Computed values

Calculations on a free-standing (100) film of 8 cation layers cut from tetragonal (P42/nmc) Hf0.5Zr0.5O2 (indexed on a 3.6 × 3.6 × 5.2 Å cell, Hf and Zr in alternate planes, with 5 H2O taken up on each face per 37 Å² cell) with r²SCAN on r²SCAN+rVV10 geometries (remark: not checked against measurements; it may have no barrier to the lower form; only metastable) yield a relative energy (references: bulk monoclinic P21/c and free H₂O, 0 K) of -112.6 meV per cation.
Calculations on a vacuum-separated HfO₂ (112) slab containing 8 cation planes and constructed from the tetragonal structure (space group P42/nmc) (indexed on a 3.6 × 3.6 × 5.2 Å cell, with 4 H2O taken up on each face per 36 Å² cell) with one-shot HSE06 on r²SCAN+rVV10 orbitals and geometries (remark: not checked against measurements; it may have no barrier to the lower form; only metastable) yield a relative energy (references: bulk monoclinic P21/c and free H₂O, 0 K) of 39.7 meV per cation.